crystal & symmetry & system & functional & remark & result \\
\hline
La2ZnPtO6 & P21/c & Pt on La's site & r2SCAN with HSE06 band edges & further charges may be stable & (+/-) level relative to the valence band maximum 1.46 eV; (+/-) level's depth below the conduction band minimum 1.89 eV \\
α-PbO2-type germania & - & substitutional Tb impurity at the Ge site & HSE06 & further charges may be stable; 4f levels left out & (0/-) level relative to the valence band maximum 0.93 eV; (0/-) level's depth below the conduction band minimum 3.05 eV \\
LaSbO$_{4}$ & P2$_{1}$/c, no. 14 & N$_{O}$ center, atomic position 4e: 0.26, 0.56, 0.47 & r2SCAN with HSE06 band edges & - & full width at half maximum of the emission band at room temperature for electron capture at charge 0 0.68 eV \\
diamond cubic Si & Fd-3m, no. 227 & As$_{Si}$-N$_{i}$ & HSE06 & - & E$_{bind}$ for Fermi energy at the valence band edge (> 0 is attractive) -0.18 eV; E$_{bind}$ for Fermi energy at mid-gap (> 0 is attractive) 0.56 eV; E$_{bind}$ for Fermi energy at the conduction band edge (> 0 is attractive) 0.85 eV; E$_{bind}$ for neutral defects (> 0 is attractive) 1.13 eV \\
SrZnO$_{2}$(1 0 1) & Pnma, no. 62 & terminated by Zn over Sr and O & r2SCAN & - & γ$_{surf}$ 0.94 J m-2 \\
Tm$_{3}$B$_{5}$O$_{12}$ & Pmna, no. 53 & O$_{i}$ center & DD-RSH-CAM & 4f levels left out & (-/2-) level relative to the valence band maximum 5.50 eV; (-/2-) level's depth below the conduction band minimum 3.44 eV \\
CuAlTeSe & Cc, no. 9 & Cu$_{Al}$ center & r2SCAN with HSE06 band edges & further charges may be stable & (-/2-) level relative to the valence band maximum 1.28 eV; (-/2-) level's depth below the conduction band minimum 0.88 eV \\
Y$_{2}$Cr$_{2}$C$_{3}$(0 0 1) & C2/m, no. 12 & terminated by Y over C & r2SCAN & - & E$_{vac}$ − E$_{F}$ 2.68 eV \\
alpha-Al2O3 & R-3c & Hf on Al's site next to N on O's site & HSE06 & - & (2+/+) level relative to the valence band maximum 1.07 eV; (2+/+) level's depth below the conduction band minimum 7.04 eV; (+/0) level relative to the valence band maximum 2.14 eV; (+/0) level's depth below the conduction band minimum 5.97 eV; (0/-) level relative to the valence band maximum 7.47 eV; (0/-) level's depth below the conduction band minimum 0.64 eV \\
MgCdO$_{2}$ & Cm, no. 8 & V$_{O}$ center, 2a (0.31, 0, 0.46) & r2SCAN with HSE06 band edges & further charges may be stable & (2+/0) level relative to the valence band maximum 1.25 eV; (2+/0) level's depth below the conduction band minimum 1.17 eV \\
Al$_{2}$(B$_{3}$O$_{7}$)(OH) & Pnma, no. 62 & (0 1 1) facet, terminated by Al over H & r2SCAN & - & calculated surface band gap 5.00 eV \\
Ca$_{4}$Pt$_{3}$Au(0 0 1) & P4/mmm, no. 123 & terminated by a half-occupied layer of PtAu over 2 Ca & r2SCAN & - & mean in-plane tensile surface stress -0.2 N/m \\
GaAl$_{3}$O$_{6}$ & P-1, no. 2 & Nd$_{Ga}$ center & r2SCAN with HSE06 band edges & 4f levels left out & (+/0) level relative to the valence band maximum 1.05 eV; (+/0) level's depth below the conduction band minimum 4.71 eV \\
Gd2Si2O7 & P21/c & (010) surface, ending in O (out of GdO) over half a plane of O, half a plane of O, Si, O, Gd (out of GdO) and GdSiO & r2SCAN & - & shift of the outer O atoms toward the vacuum, relative to the slab midplane -1.46 Å \\
Na3SbO3 & I-43m & Ce on Na's site, in the growth that favours it most & r2SCAN with HSE06 band edges & - & defect formation energy at mid-gap 2.89 eV \\
Ni3Sn-type La$_{3}$Al(10-11) & - & terminated by 2 La over La & r2SCAN & - & γ$_{surf}$ 0.95 J m-2 \\